DFT results

(101) surface of α-cristobalite SiO₂ at a coverage of 4.9 NH₂ nm⁻², reaction N-H* + BCl3 → N-BCl2* + HCl (first ligand exchange), 1.63 nm² cell | r²SCAN+rVV10 (remark: the surface is metastable, as it has a lower form) | highest occupied orbital energy E_HOMO of the unreacted slab (vacuum level at zero): -5.93 eV | position of the initial slab's lowest empty electronic state relative to E_vac: -0.50 eV | top of the slab's occupied states referenced to vacuum after the step once any gaseous product has left: -6.14 eV | E_LUMO − E_vac of the slab after reaction, with any gaseous byproduct removed: -0.92 eV